Calculated properties

Task: estimate the GGA-PBEsol result for Zn substituting for Al at the (101)[010] symmetric tilt grain boundary in θ-CuAl2 (one solute atom per 0.92 nm²) (remark: not checked against measurements; a lower structure of the clean boundary exists).
Answer: free-surface minus interface segregation energy per solute atom (Rice-Wang, negative = embrittling), with the most stable site on either fracture surface 0.08 eV

Q: What does RPBE//r2SCAN+rVV10 give for the reaction O(surface) + Cl2(g) → 2 Cl(surface) + 1/2 O2(g) on initially bare RuO2(110), after replacing 0.9 O per nm² by 2 Cl each (1.18 nm² cell) (remark: not checked against measurements; its electronic state is in doubt)?
A: The integral reaction energy at this coverage, averaged from zero coverage is -1.08 eV.

Task: estimate the CCSD(T)//ωB97X-D3(BJ) result for dissociative electron ionisation of an isolated SiHBrI2 molecule into SiBrI2⁺, atomic hydrogen and 2 outgoing electrons (remark: not checked against measurements).
Answer: 0 K thermochemical threshold energy 10.92 eV

Q: What does r²SCAN give for an O atom (bonded to 2 In and 1 Ga; 2.40 Å from the defect) at an O vacancy (charge 0; the missing O was bonded to 1 In and 2 Ga; nearest metals In at 1.6 Å, Ga at 1.7 Å, Ga at 2.9 Å, In at 3.1 Å and Zn at 3.4 Å) in amorphous In-Ga-Zn-O (In:Ga:Zn = 1:2:1) (remark: not checked against measurements; a learned potential made the glass; includes a lasting rearrangement of the glass; with the core hole its sign may differ)?
A: The O 1s binding energy shift without final-state effects, relative to the O average in the defect-free film is 0.51 eV and the change in the atom's initial-state O 1s binding energy on introducing the defect is 0.04 eV.